{"compound": "NiAs-type TiSe", "space_group": "P63/mmc", "system": "(11-20) surface, 6.7 Å film", "method": "v2-sregTM", "DOS near EF (about ±0.2 eV) [states/eV per atom]": 0.719}
{"compound": "Nb1 Ru2 V1", "space_group": "P4/mmm, No. 123", "system": "(110) slab, 4.1 Å slab", "method": "r²SCAN+rVV10", "DOS near EF (about ±0.2 eV) [states/eV per atom]": 1.364}
{"compound": "In1 Pt1 Sr1", "space_group": "P2_13, No. 198", "system": "(001) slab, 7.0 Å slab", "method": "r²SCAN+SOC", "DOS near EF (about ±0.2 eV) [states/eV per atom]": 0.397}
{"compound": "Cu2 Nb1 Zr3", "space_group": "P4/mmm, No. 123", "system": "(101) slab, 9.3 Å slab", "method": "PBEsol", "DOS near EF (about ±0.2 eV) [states/eV per atom]": 1.313}